DFT results

Task: estimate the optB86b-vdW result for a bilayer of GaSe-type GaInS2 (S-In-Ga-S from the bottom) on GaSe in AbbA CbbC stacking (sites lettered from the bottom, anions in capitals, strained to a common lattice) (remark: not checked against measurements; sensitive to the choice of valence shells).
Answer: energy relative to AbbA BaaB stacking -0.56 meV per unit cell and vertical separation between the closest atomic planes of neighboring layers 3.078 Å

Task: estimate the optB88-vdW//rev-vdW-DF2 result for atomic Rh adsorbed on Al/Rh-terminated RhAl(110) precovered with 11.9 Al per nm² (1.01 nm² surface supercell) (remark: the same calculation in rev-vdW-DF2 missed its lab check on clean surfaces).
Answer: ΔE$_f$ (reference: Rh(s)) -2.08 eV and adsorption energy difference from the bare surface (positive if weaker) -3.01 eV

Task: estimate the LAK with a full core hole on r²SCAN geometries result for an O atom (neighbours Ga at 1.93 Å (which has 4 O), Zn at 1.97 Å (4 O), Zn at 1.99 Å (3 O), In at 2.16 Å (5 O); 2.54 Å from the defect) at an O vacancy (charge +2; the missing O was bonded to 1 Ga and 3 Zn; nearest metals Zn at 2.0 Å, Zn at 2.5 Å, Zn at 2.8 Å, Zn at 2.8 Å and Ga at 3.0 Å) in amorphous multicomponent oxide with In, Ga and Zn cations in a mole ratio of 1:3:6 (smeared by 1 eV, energy axis anchored to the peak position measured for ZnO) (remark: not checked against measurements; a learned potential made the glass; includes a lasting rearrangement of the glass).
Answer: σ$_{peak}$ (O K-edge absorption, 1st of 3 peaks) 1.33 Mb, cross section at the 2nd of 3 maxima in the O K-edge NEXAFS 0.65 Mb and O K-edge absorption cross section at the 3rd of 3 peaks 0.43 Mb

Q: What does DD-RSH-CAM give for $\mathrm{Pt_{La}}$ in bixbyite lanthanum sesquioxide (24d site, 6-fold O coordination, mean distance 2.45 Å) (remark: this charge state isn't settled)?
A: The shortest Pt–O separation, defect charge +5 is 1.91 Å, the off-center displacement of Pt (charge state +5) is 0.14 Å, the shortest Pt–O separation, defect charge +3 is 1.90 Å, the off-center displacement of Pt (charge state +3) is 0.09 Å, the shortest Pt–O separation, defect charge +2 is 1.96 Å and the off-center displacement of Pt (charge state +2) is 0.04 Å.